Simulation summary

[harmonic transition-state theory on RPBE//rev-vdW-DF2] cyclo[C(C(CH)(CH2))CCHC(CH2)CHCH]* → cyclo[C(C(C)(CH2))CCHC(CH2)CHCH]* + H* on Ru(10-15): 200 °C forward rate constant, log10(k/s⁻¹) = 4.7, 300 °C forward rate constant, log10(k/s⁻¹) = 6.3, 400 °C forward rate constant, log10(k/s⁻¹) = 7.4, lg(k_rev/s⁻¹) at 300 °C, site-normalised, unit coverages = 3.0
[harmonic transition-state theory on RPBE//rev-vdW-DF2] the reaction MoOCl* → MoO* + Cl* on Mo(110): 200 °C forward rate constant, log10(k/s⁻¹) = 7.9, 300 °C forward rate constant, log10(k/s⁻¹) = 8.7, 400 °C forward rate constant, log10(k/s⁻¹) = 9.3, lg(k_rev/s⁻¹) at 300 °C, site-normalised, unit coverages = 10.9
[harmonic transition-state theory on rev-vdW-DF2] CCHCHCHC* dissociation into CHCHCHC* and C* on Rh(111) with 4.0 preadsorbed N atoms per nm², 1.01 nm² of surface per periodic cell (remark: this method missed its lab check on clean surfaces' barriers): 200 °C forward rate constant, log10(k/s⁻¹) = -5.7, 300 °C forward rate constant, log10(k/s⁻¹) = -2.5, 400 °C forward rate constant, log10(k/s⁻¹) = -0.3
[harmonic transition-state theory on optB88-vdW//rev-vdW-DF2] reaction Ir(MeCp)* → Ir* + (MeCp)* on Ir(211) (remark: the same calculation in rev-vdW-DF2 missed its lab check on barriers; DFT didn't follow the whole path; the saddle is mainly another motion than the bond's breaking): 200 °C forward rate constant, log10(k/s⁻¹) = -0.2, 300 °C forward rate constant, log10(k/s⁻¹) = 2.1, 400 °C forward rate constant, log10(k/s⁻¹) = 3.8, lg(k_rev/s⁻¹) at 300 °C, site-normalised, unit coverages = 3.2